* Ge–H bond-breaking reaction between HF and the GeH2(GeH3)–H cluster model of Ge in water, 3 further explicit waters, etchant at 1 mol/L, direct path with no adduct: ωB97M-V/C-PCM//B3LYP-D4 (remark: this method missed its lab check; ωB97M-V's barriers for Ge and SiGe are far above those from measured etch rates) Δ‡G at 25 °C (greatest increase from the reactants or any preceding local minimum) 154.5 kJ/mol, log10 of the reaction rate per bond in 1/s from the Eyring equation at 25 °C with 1 M etchant -14.3
* clean (110) facet of W, triethylaluminium adsorbed on a full inhibitor layer of aniline (bound by aniline → C6H6N* + ½ H2; 2.0 per nm²), 1.48 nm² cell: rev-vdW-DF2//r²SCAN+rVV10 (remark: not checked against measurements; the inhibitors move aside, over an unknown barrier) adsorption energy for molecular (undissociated) adsorption, negative if favorable -1.79 eV
* zinc-blende indium phosphide, substitutional Ca on the In site (CaIn), charge -1, no free-carrier scattering, 1e20 defects/cm³: PBEsol (partly with r²SCAN force constants) + T-matrix and Boltzmann transport (remark: the same calculation in r2SCAN missed its lab check on dopants that give free carriers; the defect's scattering is probably a little low) phonon thermal conductivity at 300 K with defect-induced force-constant changes but no mass difference 19.1 W/m-K
* aqueous species Ga(C2O4)2(H2O)2⁻, octahedral, singlet, ligand bound by 4 carboxyl O; ligand, in any protonation state: oxalate: B3LYP-D4/C-PCM with no outer waters O–H bond length for the most positively charged H 0.973 Å, zero point energy E_ZP 272.1 kJ/mol, number of atoms coordinated to Ga 6